Calculated properties

Cd1 Pb3 Se2 Te2 in R-3m, Pb_Cd[0], 32-atom cell | DFT-LDA | calculated energy gap between occupied and unoccupied states: 0.061 eV
Mo1 S3 Te1 W1 in P3m1, N_S (site 3 of 3), 1 in 12 | DFT (r2SCAN) | calculated energy gap between occupied and unoccupied states: 0.000 eV
Bi2 In1 Sb1 Te6, v_Te[0] (next to 1 Bi and 2 Sb) in a sheet, 20-atom cell | PBE0@PBE | calculated energy gap between occupied and unoccupied states: 0.923 eV
Ge1 Si7 in Pm, P_Si (site 4 of 7), 14.3% P | WC | calculated energy gap between occupied and unoccupied states: 0.000 eV
GeBi2Sb2S7 in P3m1, neutral Ge-on-S antisite (site 7 of 7), 36-atom cell | rVV10 | calculated energy gap between occupied and unoccupied states: 0.000 eV
Hf1 Se4 Sn1 in P-3m1, Te_Se (next to 3 Hf), 1 in 16 | DFT-LDA | calculated energy gap between occupied and unoccupied states: 0.079 eV
Ba1 Br1 Cu1 O2 Sr1 in R3m, La_Ba, 1 in 4 | HSEsol | calculated energy gap between occupied and unoccupied states: 0.000 eV
Si3 Sn1 in P3m1 | DFT (PBE) | calculated energy gap between occupied and unoccupied states: 0.025 eV